Simulation summary

rhombohedral As₈MoTe₈W₃ in R3m was studied in optB86b-vdW, where its magnetic moment equals 0.0 μB per atom.

hexagonal Fe₆PSi₂ in P-62m was studied in r²SCAN, where its magnetic moment equals 1.3 μB per atom.

Within HSE, triclinic Lu₃O₂₄SiTaV₇ in P1 (remark: the magnetic order is undecided) is found to have a magnetic moment of 0.1 μB per atom.

Au2InGaO4 in P-3m1 was studied in HSE, where its magnetic moment equals 0.0 μB per atom.

Within rev-vdW-DF2, rhombohedral GaO (gallium oxide) in R-3m is found to have a magnetic moment of 0.0 μB per atom.

Within r²SCAN, tetragonal Th₂PaP₄ (thorium protactinium phosphide) in I-42d is found to have a magnetic moment of 0.1 μB per atom.

monoclinic Cs₂NdScS₄ (cesium neodymium scandium sulfide) in P2/c was studied in r2SCAN+rVV10 (remark: 4f moments left out), where its magnetic moment equals 0.0 μB per atom.

Within r²SCAN, hexagonal InGaS₃ (indium gallium sulfide) in P6₁ is found to have a magnetic moment of 0.0 μB per atom.

Within HSE, B-type O₃Sc₂ is found to have a magnetic moment of 0.0 μB per atom.

rhombohedral NaS₂Sb in R-3 was studied in HSE, where its magnetic moment equals 0.0 μB per atom.

Within r²SCAN, tetragonal Hf-Pt-Ag compound HfPt₃Ag₂ in P4mm is found to have a magnetic moment of 0.0 μB per atom.

Within HSE, monoclinic AlBaGeN₃ in P2₁ is found to have a magnetic moment of 0.0 μB per atom.